Compound, Symmetry, System, Functional, Remark, ⁷³Ge Fermi contact hyperfine interaction [MHz], ⁷³Ge axial hyperfine parameter b (defined by A∥ = a + 2b) [MHz]
diamond-cubic Ge, Fd-3m, "Ag_Ge defect, at the measured lattice, charge -2, spin 1/2, about Cs symmetry, nucleus: Ge with 4 Ge at 2.43 to 2.46 Å, 6.17 Å from the atom with the most spin", DD-PBE0 on HSE06 geometries, probably depends on the cell's size; sensitive to the k-mesh; the isotropic part lacks core polarization, -5.00, -0.80
rutile GeO2, -, "Ru_Ge defect, charge +1, spin 3/2, about D2h symmetry, nucleus: Ge with 6 O at 1.85 to 1.91 Å, 2.93 Å from the atom with the most spin, mean of 2 alike", DFT-HSE06, the isotropic part lacks core polarization, -7.19, -0.40